Calculated properties

Within hybrid DFT (HSE06), a Cr-on-Ge substitution (CrGe) in Y5Ge3 in P63/mcm (1 out of 12) (remark: doubtful: it includes the strain energy of another functional's geometry) is found to have an energy of substitution of 3.47 eV.
Nb substituting for Ta in TaV2Si6 in C222 (1 in 4) was studied in hybrid DFT (HSE06), where its energy of substitution equals -0.24 eV.
Within optB86b-vdW, Bi substituting for La in LaSbO4 in C2/c (1 in 8) (remark: doubtful: it includes the strain energy of another functional's geometry) is found to have an energy of substitution of 6.04 eV.
Within hybrid DFT (HSE06), Ni substituting for Co in CoAl11 in P-3m1 (1 in 4) (remark: doubtful) is found to have an energy of substitution of 0.28 eV.
Within rVV10, a Cl-on-S substitution (ClS) (site 6 of 7) in GeSb4S7 in P21/m (1 out of 28) (remark: doubtful) is found to have an energy of substitution of -0.13 eV.
Within DFT (r2SCAN), a Ga-on-Si substitution (GaSi) (site 2 of 3) in Ca2Ir3PtSi4 in C222 (1 out of 12) is found to have an energy of substitution of 0.43 eV.
Within PET-MAD-S 1.6 (machine-learned potential), an In-on-Mg substitution (InMg) in BaMgPdZn in R3m (1 out of 8) is found to have an energy of substitution of -0.28 eV.
Within DFT (PBEsol), I substituting for Se (6-fold site) in SrCaMnSe3 in Cmcm (1 in 18) (remark: not the ground state) is found to have an energy of substitution of 1.30 eV.